HSE06+D3(BJ) run on CsAs4N3O6 (P6/mmm) finished: calculated lowest direct band-gap energy E_dir = 4.498 eV, hole effective mass mh* harmonically averaged over directions = 2.072 m_e, optical transition energy (median) = 8.961 eV
DFT-r2SCAN run on SrLa2TiO6 (R-3) finished: calculated lowest direct band-gap energy E_dir = 3.721 eV
HSE06+D3 run on CSe2 (carbon diselenide) (Pa-3) finished: calculated lowest direct band-gap energy E_dir = 3.617 eV, hole effective mass mh* harmonically averaged over directions = 1.586 m_e, Hill-averaged shear modulus GH = 1.54 GPa, Hill-averaged Young's modulus = 3.94 GPa, elastic constant C11 = 4.32 GPa, elastic constant C12 = 2.31 GPa
DFT (LDA) run on C12H8AgN5O3 (C2), at 1.5 GPa finished: calculated lowest direct band-gap energy E_dir = 1.340 eV
DFT (LDA) run on BaTl2MoWO8 (R3m) finished: calculated lowest direct band-gap energy E_dir = 3.878 eV
DFT-HSE06 run on Y2CuAgSe4 (Pm), +2.4% biaxial strain in the (001) plane finished: calculated lowest direct band-gap energy E_dir = 2.291 eV
PBEsol+D3(BJ) run on Cs2InCl5 (P4/mmm) finished: calculated lowest direct band-gap energy E_dir = 3.021 eV
TM run on Mg4Sn3S7 (Imm2), at 0.5 GPa finished: calculated lowest direct band-gap energy E_dir = 0.626 eV
DFT-HSE06 run on CdZn2S3 (P3m1) finished: calculated lowest direct band-gap energy E_dir = 2.450 eV
HLE17 run on zinc-blende beryllium telluride, -0.8% biaxial strain in the (111) plane finished: calculated lowest direct band-gap energy E_dir = 4.284 eV; vs experimental value: unstrained BeTe (F-43m): smallest direct gap 4.1 eV (298 K)
DFT-HSE06 run on H-type lanthanum disilicate, -0.8% uniaxial strain along [010] finished: calculated lowest direct band-gap energy E_dir = 6.919 eV
PBE0 run on α-magnesium hydride finished: calculated lowest direct band-gap energy E_dir = 6.563 eV